Sc6RuIn2 (P-62m)
functional: r²SCAN
colour CIELAB (L*): 70
colour CIELAB (a*): 5
colour CIELAB (b*): -1
colour CIELAB (C*): 5

Sc₈C₅ (C2/m)
functional: r²SCAN
colour CIELAB (L*): 68
colour CIELAB (a*): 0.00
colour CIELAB (b*): 4
colour CIELAB (C*): 4

Cu₂GaSe₃ (Imm2)
functional: r²SCAN
colour CIELAB (L*): 49
colour CIELAB (a*): -6
colour CIELAB (b*): -11
colour CIELAB (C*): 12

TmIrSn (P6̄2m)
functional: r²SCAN
colour CIELAB (L*): 71
colour CIELAB (a*): -1
colour CIELAB (b*): -7
colour CIELAB (C*): 7